Computed values

r²SCAN+rVV10 gives Mo(C6H6)2 adsorbed on TiN(111) with θ(O) = 1 at the next N sites and θ(H) = 1/3 on top of the O (0.93 nm² cell) (remark: not checked against measurements; a structure isn't fully relaxed) an adsorption energy for molecular (undissociated) adsorption, negative if favourable of -1.01 eV.
ωB97M-V//r²SCAN+rVV10 gives tricarbonyl(trimethylenemethane)ruthenium adsorbed on a full inhibitor layer of aniline (bound by aniline → aniline*; 3.3 per nm²) on amorphous HfO2 with 6.7 F per nm² (1.19 nm² cell) (remark: not checked against measurements; one patch of a glass that a learned potential made; the slab has a lower form) an adsorption energy for molecular (undissociated) adsorption, negative if favourable of -0.69 eV.